Calculated properties

amorphous InGaZnO4 with a low mass density of 4.75 g cm⁻³, O atom (bonded to 2 In and 1 Ga at 1.81 to 2.22 Å), no defects, quench #8 by r2SCAN with semicore states (remark: such values missed their lab check; a learned potential made the glass; the sign means little, as η is near 1) -> quadrupole coupling C_Q of ¹⁷O -5.34 MHz